Relaxed structures from a DFT study of a neutral Pb atom on Si's site in H-covered Si(001)-2×1, strained by +3.0% in its plane

They can include metastable forms and reference structures, such as a clean host or a free molecule. Learned potentials proposed many of the starting structures, and made any amorphous part.

A slab (H48PbSi223), relaxed in r2SCAN+rVV10 with the first 64 atoms held:
272
Lattice="15.836 0 0 0 15.836 0 0 0 32.5" pbc="T T F"
H 1.154 1.98 6
H 2.805 1.98 6
H 5.113 1.98 6
H 6.764 1.98 6
H 9.072 1.98 6
H 10.723 1.98 6
H 13.031 1.98 6
H 14.682 1.98 6
H 1.154 5.939 6
H 2.805 5.939 6
H 5.113 5.939 6
H 6.764 5.939 6
H 9.072 5.939 6
H 10.723 5.939 6
H 13.031 5.939 6
H 14.682 5.939 6
H 1.154 9.898 6
H 2.805 9.898 6
H 5.113 9.898 6
H 6.764 9.898 6
H 9.072 9.898 6
H 10.723 9.898 6
H 13.031 9.898 6
H 14.682 9.898 6
H 1.154 13.857 6
H 2.805 13.857 6
H 5.113 13.857 6
H 6.764 13.857 6
H 9.072 13.857 6
H 10.723 13.857 6
H 13.031 13.857 6
H 14.682 13.857 6
Si 0 1.98 6.942
Si 3.959 1.98 6.942
Si 7.918 1.98 6.942
Si 11.877 1.98 6.942
Si 0 5.939 6.942
Si 3.959 5.939 6.942
Si 7.918 5.939 6.942
Si 11.877 5.939 6.942
Si 0 9.898 6.942
Si 3.959 9.898 6.942
Si 7.918 9.898 6.942
Si 11.877 9.898 6.942
Si 0 13.857 6.942
Si 3.959 13.857 6.942
Si 7.918 13.857 6.942
Si 11.877 13.857 6.942
Si 0 0 8.273
Si 3.959 0 8.273
Si 7.918 0 8.273
Si 11.877 0 8.273
Si 0 3.959 8.273
Si 3.959 3.959 8.273
Si 7.918 3.959 8.273
Si 11.877 3.959 8.273
Si 0 7.918 8.273
Si 3.959 7.918 8.273
Si 7.918 7.918 8.273
Si 11.877 7.918 8.273
Si 0 11.877 8.273
Si 3.959 11.877 8.273
Si 7.918 11.877 8.273
Si 11.877 11.877 8.273
Si 1.979 0 9.598
Si 5.939 0 9.604
Si 9.898 0 9.598
Si 13.856 0 9.604
Si 1.98 3.959 9.598
Si 5.939 3.959 9.604
Si 9.897 3.959 9.597
Si 13.856 3.96 9.604
Si 1.98 7.918 9.597
Si 5.939 7.918 9.604
Si 9.897 7.918 9.597
Si 13.856 7.918 9.604
Si 1.98 11.877 9.598
Si 5.939 11.877 9.604
Si 9.897 11.877 9.597
Si 13.856 11.877 9.604
Si 1.98 1.98 10.923
Si 5.939 1.98 10.934
Si 9.898 1.98 10.922
Si 13.856 1.98 10.934
Si 1.98 5.939 10.923
Si 5.939 5.939 10.935
Si 9.897 5.939 10.922
Si 13.856 5.939 10.935
Si 1.98 9.897 10.923
Si 5.939 9.897 10.935
Si 9.897 9.897 10.922
Si 13.856 9.897 10.935
Si 1.98 13.856 10.923
Si 5.939 13.856 10.934
Si 9.897 13.856 10.922
Si 13.856 13.856 10.934
Si 0.006 1.981 12.257
Si 3.953 1.981 12.257
Si 7.926 1.98 12.257
Si 11.869 1.981 12.257
Si 0.007 5.939 12.256
Si 3.952 5.939 12.257
Si 7.926 5.939 12.257
Si 11.869 5.939 12.257
Si 0.007 9.896 12.256
Si 3.952 9.897 12.257
Si 7.926 9.897 12.257
Si 11.869 9.897 12.257
Si 0.006 13.855 12.256
Si 3.953 13.856 12.257
Si 7.926 13.855 12.257
Si 11.869 13.856 12.257
Si 0.008 0 13.582
Si 3.952 0 13.584
Si 7.929 0 13.584
Si 11.866 0 13.584
Si 0.009 3.961 13.586
Si 3.95 3.961 13.585
Si 7.929 3.96 13.586
Si 11.866 3.961 13.586
Si 0.009 7.918 13.586
Si 3.95 7.918 13.586
Si 7.929 7.918 13.586
Si 11.866 7.918 13.586
Si 0.009 11.874 13.585
Si 3.95 11.876 13.585
Si 7.929 11.876 13.585
Si 11.866 11.876 13.586
Si 1.979 0 14.929
Si 5.942 0 14.891
Si 9.898 0 14.936
Si 13.855 0 14.888
Si 1.98 3.961 14.936
Si 5.94 3.961 14.891
Si 9.897 3.961 14.938
Si 13.855 3.962 14.891
Si 1.98 7.918 14.936
Si 5.94 7.918 14.892
Si 9.897 7.918 14.939
Si 13.855 7.918 14.891
Si 1.98 11.875 14.936
Si 5.94 11.875 14.891
Si 9.897 11.875 14.938
Si 13.855 11.874 14.891
Si 5.942 1.981 16.208
Si 13.856 1.981 16.205
Si 5.94 5.94 16.211
Si 13.853 5.941 16.212
Si 5.94 9.897 16.211
Si 13.853 9.895 16.212
Si 5.942 13.855 16.208
Si 13.856 13.855 16.205
Si 1.979 1.978 16.267
Si 9.898 1.98 16.274
Si 1.98 5.94 16.276
Si 9.897 5.94 16.279
Si 1.98 9.896 16.276
Si 9.897 9.896 16.279
Si 1.979 13.859 16.267
Si 9.898 13.856 16.274
Si 3.993 1.977 17.56
Si 7.885 1.983 17.572
Si 11.914 1.982 17.567
Si 15.801 1.978 17.563
Si 3.997 5.94 17.572
Si 7.882 5.94 17.577
Si 11.91 5.942 17.578
Si 15.799 5.94 17.57
Si 3.997 9.896 17.572
Si 7.882 9.896 17.577
Si 11.91 9.893 17.578
Si 15.799 9.897 17.57
Si 3.993 13.859 17.56
Si 7.885 13.854 17.572
Si 11.914 13.854 17.567
Si 15.801 13.858 17.563
Si 4.007 0 18.891
Si 7.869 0 18.895
Si 11.932 0 18.889
Si 15.788 0 18.892
Si 4.004 3.953 18.888
Si 7.874 3.962 18.906
Si 11.927 3.959 18.9
Si 15.789 3.955 18.891
Si 4.012 7.918 18.906
Si 7.868 7.918 18.91
Si 11.916 7.918 18.918
Si 15.783 7.918 18.9
Si 4.004 11.884 18.888
Si 7.874 11.875 18.906
Si 11.927 11.877 18.9
Si 15.789 11.881 18.891
Si 1.98 0 20.11
Si 9.904 0 20.103
Si 1.979 3.956 20.11
Si 9.904 3.968 20.13
Si 1.978 7.918 20.116
Si 9.885 7.918 20.147
Si 1.979 11.88 20.11
Si 9.904 11.868 20.13
Si 5.935 0 20.326
Si 13.859 0 20.328
Si 5.93 3.947 20.322
Si 13.863 3.953 20.325
Si 5.943 7.918 20.348
Si 13.855 7.918 20.341
Si 5.93 11.889 20.322
Si 13.862 11.883 20.325
Si 1.98 1.978 21.395
Si 9.904 1.974 21.392
Si 1.976 5.935 21.395
Si 9.89 5.941 21.439
Si 1.976 9.901 21.395
Si 9.89 9.895 21.439
Si 1.98 13.858 21.395
Si 9.904 13.862 21.392
Si 5.936 1.973 21.702
Si 13.86 1.977 21.701
Si 5.92 5.916 21.699
Si 13.862 5.925 21.699
Si 5.92 9.92 21.699
Si 13.862 9.911 21.699
Si 5.936 13.863 21.702
Si 13.86 13.859 21.701
Si 8.054 1.945 22.876
Si 0.134 1.978 22.886
Si 3.825 1.977 22.888
Si 11.749 1.975 22.884
Si 8.011 5.812 22.886
Si 0.132 5.934 22.887
Si 3.818 5.933 22.889
Si 11.767 5.93 22.905
Si 0.132 9.902 22.887
Si 3.818 9.903 22.889
Si 11.767 9.906 22.906
Si 8.011 10.025 22.886
Si 0.134 13.858 22.886
Si 3.825 13.858 22.888
Si 8.054 13.891 22.876
Si 11.749 13.861 22.884
Si 0.769 0 24.063
Si 3.188 0 24.065
Si 8.695 0 24.063
Si 11.113 0 24.064
Si 8.689 3.884 24.068
Si 11.11 3.944 24.071
Si 0.767 3.956 24.064
Si 3.185 3.954 24.066
Si 0.767 7.918 24.059
Si 3.188 7.918 24.06
Si 11.342 7.918 24.138
Si 0.768 11.88 24.064
Si 3.185 11.882 24.066
Si 11.11 11.892 24.071
Si 8.688 11.952 24.068
Pb 8.654 7.918 24.363
H 0.272 0 25.472
H 3.684 0 25.474
H 8.189 0 25.468
H 11.611 0 25.473
H 8.187 3.894 25.474
H 11.6 3.93 25.482
H 0.269 3.955 25.473
H 3.682 3.956 25.475
H 0.275 7.918 25.469
H 3.682 7.918 25.47
H 12.003 7.918 25.477
H 0.269 11.881 25.473
H 3.683 11.88 25.475
H 8.186 11.943 25.474
H 11.6 11.906 25.482
H 8.055 7.919 26.036

A slab (H48PbSi223), relaxed in r2SCAN+rVV10 with the first 64 atoms held:
272
Lattice="15.836 0 0 0 15.836 0 0 0 32.5" pbc="T T F"
H 1.154 1.98 6
H 2.805 1.98 6
H 5.113 1.98 6
H 6.764 1.98 6
H 9.072 1.98 6
H 10.723 1.98 6
H 13.031 1.98 6
H 14.682 1.98 6
H 1.154 5.939 6
H 2.805 5.939 6
H 5.113 5.939 6
H 6.764 5.939 6
H 9.072 5.939 6
H 10.723 5.939 6
H 13.031 5.939 6
H 14.682 5.939 6
H 1.154 9.898 6
H 2.805 9.898 6
H 5.113 9.898 6
H 6.764 9.898 6
H 9.072 9.898 6
H 10.723 9.898 6
H 13.031 9.898 6
H 14.682 9.898 6
H 1.154 13.857 6
H 2.805 13.857 6
H 5.113 13.857 6
H 6.764 13.857 6
H 9.072 13.857 6
H 10.723 13.857 6
H 13.031 13.857 6
H 14.682 13.857 6
Si 0 1.98 6.942
Si 3.959 1.98 6.942
Si 7.918 1.98 6.942
Si 11.877 1.98 6.942
Si 0 5.939 6.942
Si 3.959 5.939 6.942
Si 7.918 5.939 6.942
Si 11.877 5.939 6.942
Si 0 9.898 6.942
Si 3.959 9.898 6.942
Si 7.918 9.898 6.942
Si 11.877 9.898 6.942
Si 0 13.857 6.942
Si 3.959 13.857 6.942
Si 7.918 13.857 6.942
Si 11.877 13.857 6.942
Si 0 0 8.273
Si 3.959 0 8.273
Si 7.918 0 8.273
Si 11.877 0 8.273
Si 0 3.959 8.273
Si 3.959 3.959 8.273
Si 7.918 3.959 8.273
Si 11.877 3.959 8.273
Si 0 7.918 8.273
Si 3.959 7.918 8.273
Si 7.918 7.918 8.273
Si 11.877 7.918 8.273
Si 0 11.877 8.273
Si 3.959 11.877 8.273
Si 7.918 11.877 8.273
Si 11.877 11.877 8.273
Si 1.98 0 9.598
Si 5.939 0 9.604
Si 9.897 0 9.597
Si 13.856 0 9.604
Si 1.98 3.959 9.597
Si 5.939 3.959 9.604
Si 9.897 3.959 9.597
Si 13.856 3.959 9.604
Si 1.98 7.918 9.597
Si 5.939 7.918 9.604
Si 9.897 7.918 9.597
Si 13.856 7.918 9.604
Si 1.98 11.877 9.598
Si 5.939 11.877 9.604
Si 9.897 11.877 9.597
Si 13.856 11.877 9.604
Si 1.981 1.98 10.923
Si 5.939 1.98 10.935
Si 9.897 1.98 10.923
Si 13.856 1.98 10.935
Si 1.98 5.939 10.922
Si 5.939 5.939 10.935
Si 9.897 5.939 10.923
Si 13.856 5.939 10.935
Si 1.98 9.897 10.923
Si 5.939 9.897 10.935
Si 9.897 9.897 10.923
Si 13.856 9.897 10.935
Si 1.981 13.857 10.922
Si 5.939 13.857 10.934
Si 9.896 13.857 10.922
Si 13.854 13.857 10.934
Si 0.008 1.98 12.256
Si 3.953 1.98 12.257
Si 7.925 1.98 12.258
Si 11.868 1.98 12.257
Si 0.008 5.938 12.255
Si 3.953 5.939 12.257
Si 7.925 5.938 12.257
Si 11.868 5.939 12.257
Si 0.008 9.897 12.256
Si 3.953 9.897 12.257
Si 7.925 9.897 12.258
Si 11.868 9.897 12.257
Si 0.007 13.856 12.252
Si 3.954 13.857 12.258
Si 7.925 13.856 12.257
Si 11.867 13.857 12.256
Si 3.952 0.001 13.586
Si 7.928 0 13.586
Si 11.864 0 13.585
Si 0.01 3.96 13.584
Si 3.95 3.96 13.586
Si 7.928 3.959 13.587
Si 11.865 3.96 13.586
Si 0.01 7.917 13.584
Si 3.95 7.918 13.586
Si 7.928 7.917 13.587
Si 11.865 7.918 13.586
Si 0.01 11.879 13.581
Si 3.952 11.877 13.586
Si 7.928 11.876 13.586
Si 11.864 11.877 13.585
Si 0.011 15.834 13.581
Si 5.941 0.001 14.895
Si 9.895 0.001 14.939
Si 13.857 -0.001 14.884
Si 1.98 3.96 14.935
Si 5.939 3.96 14.893
Si 9.896 3.96 14.94
Si 13.856 3.96 14.888
Si 1.98 7.918 14.935
Si 5.939 7.917 14.893
Si 9.896 7.917 14.94
Si 13.856 7.917 14.888
Si 1.98 11.879 14.932
Si 5.941 11.876 14.894
Si 9.895 11.876 14.939
Si 13.857 11.879 14.884
Si 1.98 15.834 14.932
Si 5.941 1.982 16.213
Si 13.856 1.977 16.2
Si 5.939 5.939 16.214
Si 13.853 5.939 16.209
Si 5.941 9.895 16.213
Si 13.856 9.9 16.2
Si 5.943 13.857 16.213
Si 13.859 13.857 16.203
Si 1.975 1.977 16.268
Si 9.895 1.981 16.279
Si 1.979 5.939 16.275
Si 9.896 5.939 16.281
Si 1.975 9.901 16.268
Si 9.895 9.896 16.279
Si 1.988 13.857 16.273
Si 9.896 13.857 16.277
Si 3.988 1.973 17.562
Si 7.881 1.987 17.583
Si 11.917 1.979 17.564
Si 15.796 1.978 17.562
Si 3.994 5.938 17.572
Si 7.881 5.939 17.581
Si 11.912 5.938 17.575
Si 15.797 5.939 17.568
Si 3.988 9.904 17.562
Si 7.881 9.89 17.583
Si 11.916 9.898 17.564
Si 15.796 9.899 17.562
Si 4.002 13.856 17.576
Si 7.884 13.857 17.579
Si 11.916 13.856 17.564
Si 15.806 13.857 17.56
Si 4.016 0.003 18.903
Si 7.873 0.004 18.907
Si 11.933 0 18.89
Si 3.994 3.947 18.889
Si 7.868 3.967 18.92
Si 11.924 3.953 18.898
Si 15.776 3.956 18.892
Si 3.994 7.93 18.889
Si 7.868 7.91 18.92
Si 11.924 7.924 18.898
Si 15.776 7.922 18.892
Si 4.016 11.874 18.903
Si 7.873 11.873 18.907
Si 11.933 11.877 18.89
Si 15.794 11.88 18.887
Si 15.795 15.834 18.887
Si 1.983 0 20.113
Si 9.909 0.005 20.114
Si 1.965 3.954 20.109
Si 9.906 3.963 20.133
Si 1.965 7.923 20.109
Si 9.906 7.914 20.133
Si 1.983 11.877 20.113
Si 9.909 11.872 20.114
Si 5.945 0.006 20.347
Si 5.913 3.945 20.33
Si 13.851 3.959 20.335
Si 5.913 7.932 20.33
Si 13.851 7.918 20.335
Si 5.945 11.87 20.347
Si 13.867 11.883 20.317
Si 13.867 15.83 20.317
Si 1.981 1.978 21.399
Si 9.918 1.979 21.411
Si 1.911 5.939 21.382
Si 9.956 5.939 21.413
Si 1.981 9.899 21.399
Si 9.918 9.898 21.411
Si 1.986 13.856 21.397
Si 9.911 13.856 21.389
Si 5.747 5.939 21.646
Si 5.947 1.984 21.736
Si 13.871 1.966 21.688
Si 13.841 5.939 21.718
Si 5.947 9.893 21.736
Si 13.871 9.911 21.688
Si 5.944 13.856 21.712
Si 13.868 13.857 21.693
Si 8.082 1.927 22.914
Si 0.132 1.972 22.884
Si 3.821 1.981 22.9
Si 11.781 1.96 22.884
Si 0.099 5.939 22.895
Si 3.72 5.939 22.877
Si 11.754 5.939 22.925
Si 0.132 9.905 22.884
Si 3.821 9.896 22.9
Si 8.082 9.949 22.914
Si 11.781 9.917 22.884
Si 0.137 13.856 22.884
Si 3.829 13.856 22.894
Si 8.065 13.856 22.878
Si 11.762 13.857 22.876
Pb 7.929 5.938 23.148
Si 11.201 3.915 24.105
Si 0.739 3.953 24.065
Si 3.154 3.956 24.068
Si 0.739 7.924 24.065
Si 3.154 7.921 24.068
Si 11.201 7.962 24.105
Si 0.768 11.88 24.065
Si 3.186 11.879 24.07
Si 8.714 11.917 24.064
Si 11.132 11.89 24.063
Si 0.768 15.833 24.064
Si 3.186 15.834 24.07
Si 8.714 15.796 24.064
Si 11.132 15.823 24.063
Si 8.81 3.717 24.278
Si 8.81 8.159 24.278
H 0.237 3.947 25.472
H 11.785 3.909 25.48
H 3.659 3.985 25.474
H 0.236 7.93 25.472
H 3.659 7.892 25.474
H 11.785 7.968 25.48
H 0.268 11.881 25.472
H 3.678 11.88 25.48
H 8.215 11.91 25.473
H 11.633 11.896 25.47
H 0.267 15.832 25.472
H 3.679 15.833 25.48
H 8.215 15.803 25.472
H 11.633 15.818 25.47
H 8.398 3.574 25.706
H 8.398 8.303 25.706

A slab (H48PbSi223), relaxed in r2SCAN+rVV10 with the first 64 atoms held:
272
Lattice="15.836 0 0 0 15.836 0 0 0 32.5" pbc="T T F"
H 1.154 1.98 6
H 2.805 1.98 6
H 5.113 1.98 6
H 6.764 1.98 6
H 9.072 1.98 6
H 10.723 1.98 6
H 13.031 1.98 6
H 14.682 1.98 6
H 1.154 5.939 6
H 2.805 5.939 6
H 5.113 5.939 6
H 6.764 5.939 6
H 9.072 5.939 6
H 10.723 5.939 6
H 13.031 5.939 6
H 14.682 5.939 6
H 1.154 9.898 6
H 2.805 9.898 6
H 5.113 9.898 6
H 6.764 9.898 6
H 9.072 9.898 6
H 10.723 9.898 6
H 13.031 9.898 6
H 14.682 9.898 6
H 1.154 13.857 6
H 2.805 13.857 6
H 5.113 13.857 6
H 6.764 13.857 6
H 9.072 13.857 6
H 10.723 13.857 6
H 13.031 13.857 6
H 14.682 13.857 6
Si 0 1.98 6.942
Si 3.959 1.98 6.942
Si 7.918 1.98 6.942
Si 11.877 1.98 6.942
Si 0 5.939 6.942
Si 3.959 5.939 6.942
Si 7.918 5.939 6.942
Si 11.877 5.939 6.942
Si 0 9.898 6.942
Si 3.959 9.898 6.942
Si 7.918 9.898 6.942
Si 11.877 9.898 6.942
Si 0 13.857 6.942
Si 3.959 13.857 6.942
Si 7.918 13.857 6.942
Si 11.877 13.857 6.942
Si 0 0 8.273
Si 3.959 0 8.273
Si 7.918 0 8.273
Si 11.877 0 8.273
Si 0 3.959 8.273
Si 3.959 3.959 8.273
Si 7.918 3.959 8.273
Si 11.877 3.959 8.273
Si 0 7.918 8.273
Si 3.959 7.918 8.273
Si 7.918 7.918 8.273
Si 11.877 7.918 8.273
Si 0 11.877 8.273
Si 3.959 11.877 8.273
Si 7.918 11.877 8.273
Si 11.877 11.877 8.273
Si 1.98 0 9.598
Si 5.939 0.001 9.604
Si 9.897 0 9.598
Si 13.857 0.002 9.603
Si 1.98 3.959 9.598
Si 5.939 3.959 9.604
Si 9.897 3.959 9.598
Si 13.857 3.959 9.604
Si 1.98 7.918 9.598
Si 5.939 7.918 9.604
Si 9.897 7.918 9.598
Si 13.857 7.918 9.604
Si 1.98 11.877 9.598
Si 5.939 11.877 9.604
Si 9.897 11.877 9.598
Si 13.856 11.875 9.603
Si 1.98 1.98 10.924
Si 5.939 1.98 10.934
Si 9.897 1.98 10.924
Si 13.857 1.981 10.935
Si 1.98 5.939 10.924
Si 5.939 5.939 10.935
Si 9.897 5.939 10.924
Si 13.857 5.939 10.935
Si 1.98 9.897 10.924
Si 5.939 9.897 10.934
Si 9.897 9.897 10.924
Si 13.856 9.896 10.935
Si 1.979 13.857 10.923
Si 5.939 13.857 10.933
Si 9.898 13.857 10.923
Si 13.856 13.857 10.928
Si 0.007 1.98 12.258
Si 3.953 1.98 12.258
Si 7.924 1.98 12.258
Si 11.87 1.981 12.258
Si 0.007 5.938 12.257
Si 3.953 5.939 12.258
Si 7.925 5.938 12.258
Si 11.87 5.939 12.257
Si 0.007 9.896 12.258
Si 3.953 9.897 12.258
Si 7.924 9.897 12.258
Si 11.87 9.897 12.258
Si 0.003 13.856 12.251
Si 3.953 13.857 12.255
Si 7.924 13.856 12.255
Si 11.874 13.857 12.251
Si 3.951 0 13.584
Si 7.926 -0.001 13.584
Si 0.01 3.96 13.588
Si 3.95 3.96 13.587
Si 7.927 3.959 13.587
Si 11.867 3.961 13.588
Si 0.01 7.916 13.587
Si 3.95 7.918 13.587
Si 7.927 7.917 13.587
Si 11.867 7.917 13.588
Si 0.007 11.88 13.581
Si 3.951 11.878 13.584
Si 7.926 11.877 13.584
Si 11.87 11.88 13.581
Si 0.007 15.833 13.581
Si 11.87 15.834 13.581
Si 5.939 -0.001 14.894
Si 13.857 0.001 14.891
Si 1.981 3.96 14.938
Si 5.939 3.959 14.895
Si 9.896 3.96 14.939
Si 13.857 3.96 14.893
Si 1.981 7.918 14.938
Si 5.939 7.918 14.895
Si 9.896 7.918 14.938
Si 13.857 7.917 14.893
Si 1.977 11.883 14.928
Si 5.938 11.878 14.894
Si 9.9 11.883 14.928
Si 13.857 11.876 14.891
Si 1.977 15.831 14.928
Si 9.9 15.831 14.928
Si 5.939 1.979 16.213
Si 13.857 1.981 16.212
Si 5.939 5.939 16.215
Si 13.857 5.939 16.214
Si 5.938 9.898 16.213
Si 13.857 9.896 16.212
Si 5.939 13.857 16.216
Si 13.857 13.857 16.208
Si 1.973 1.97 16.263
Si 9.904 1.97 16.263
Si 1.984 5.939 16.282
Si 9.893 5.939 16.282
Si 1.973 9.907 16.263
Si 9.904 9.907 16.263
Si 1.984 13.857 16.273
Si 9.893 13.857 16.273
Si 3.98 1.967 17.559
Si 7.897 1.967 17.558
Si 11.91 1.98 17.57
Si 15.803 1.981 17.57
Si 4 5.938 17.583
Si 7.877 5.939 17.583
Si 11.91 5.938 17.574
Si 15.803 5.939 17.574
Si 3.98 9.91 17.558
Si 7.897 9.91 17.559
Si 11.91 9.897 17.57
Si 15.803 9.897 17.57
Si 3.996 13.856 17.58
Si 7.881 13.857 17.58
Si 11.908 13.856 17.563
Si 15.805 13.857 17.563
Si 4.01 0.001 18.91
Si 7.867 0.001 18.91
Si 3.992 3.936 18.888
Si 7.886 3.936 18.888
Si 11.921 3.96 18.904
Si 15.793 3.96 18.904
Si 3.991 7.941 18.888
Si 7.886 7.941 18.888
Si 11.921 7.917 18.904
Si 15.793 7.917 18.904
Si 4.01 11.876 18.91
Si 7.867 11.876 18.91
Si 11.922 11.88 18.892
Si 15.791 11.88 18.892
Si 11.922 15.833 18.892
Si 15.791 15.833 18.892
Si 1.978 0.001 20.122
Si 9.899 0.001 20.122
Si 1.978 3.962 20.14
Si 9.899 3.962 20.14
Si 1.978 7.915 20.14
Si 9.899 7.915 20.14
Si 1.978 11.876 20.122
Si 9.899 11.876 20.122
Si 5.939 3.808 20.261
Si 13.857 3.956 20.33
Si 13.857 7.921 20.33
Si 5.938 8.069 20.261
Si 13.857 11.887 20.314
Si 13.857 15.826 20.314
Si 5.939 11.893 20.358
Si 5.939 15.82 20.358
Si 1.969 1.978 21.413
Si 9.908 1.979 21.414
Si 1.935 5.939 21.445
Si 9.942 5.939 21.445
Si 1.969 9.899 21.414
Si 9.908 9.899 21.414
Si 1.978 13.857 21.404
Si 9.899 13.857 21.403
Si 5.939 1.945 21.74
Si 13.857 1.961 21.681
Si 13.857 5.939 21.701
Si 5.939 9.932 21.74
Si 13.856 9.916 21.681
Si 5.939 13.857 21.725
Si 13.857 13.857 21.695
Pb 5.939 5.938 21.828
Si 0.105 1.962 22.882
Si 3.801 1.988 22.92
Si 8.076 1.988 22.92
Si 11.772 1.962 22.882
Si 0.084 5.939 22.913
Si 11.793 5.939 22.913
Si 0.105 9.915 22.882
Si 3.801 9.889 22.92
Si 8.076 9.889 22.92
Si 11.772 9.915 22.882
Si 0.125 13.857 22.886
Si 3.819 13.857 22.901
Si 8.058 13.857 22.901
Si 11.752 13.857 22.886
Si 3.622 5.939 23.086
Si 8.256 5.939 23.086
Si 0.663 3.932 24.093
Si 11.215 3.932 24.093
Si 0.663 7.945 24.093
Si 11.215 7.945 24.093
Si 0.751 11.883 24.068
Si 3.17 11.881 24.078
Si 8.707 11.88 24.078
Si 11.126 11.883 24.068
Si 0.751 15.83 24.068
Si 3.17 15.833 24.078
Si 8.707 15.833 24.078
Si 11.126 15.83 24.068
Si 3.07 3.908 24.168
Si 8.807 3.908 24.168
Si 3.07 7.969 24.168
Si 8.807 7.969 24.168
H 0.108 3.918 25.479
H 11.769 3.918 25.479
H 0.107 7.959 25.479
H 11.769 7.959 25.479
H 0.248 11.884 25.475
H 3.656 11.885 25.49
H 8.22 11.885 25.49
H 11.629 11.884 25.475
H 0.248 15.829 25.475
H 3.657 15.828 25.49
H 8.221 15.828 25.49
H 11.629 15.829 25.475
H 3.546 3.868 25.583
H 8.331 3.868 25.583
H 3.547 8.009 25.583
H 8.331 8.009 25.583
